DFT results

| Compound | Case | Functional | Remark | Result |
|---|---|---|---|---|
| layered hexagonal (held flat) AlN with Sr on 12.5% of the cation sites and Sn on 12.5% of the cation sites | stress-free, one quasi-random Al36Sr6Sn6N48 cell | r²SCAN+rVV10 | - | V per cation 22.92 Å3; ratio of the c to the a lattice parameter 1.232 |
| La/Ta co-substituted Pca2₁ ZrO$_{2}$ (La on 6.25% of cation sites, Ta on 6.25% of cation sites) | ε = +2% (biaxial), (001) film, Zr$_{28}$La$_{2}$Ta$_{2}$O$_{64}$ SQS supercell, uniform P reversal, spacer and polar layers trading places | r²SCAN+rVV10 | the band's highest image may be no saddle | volume per cation site (TS) 35.51 Å3; calculated band gap (at the transition state) 4.44 eV |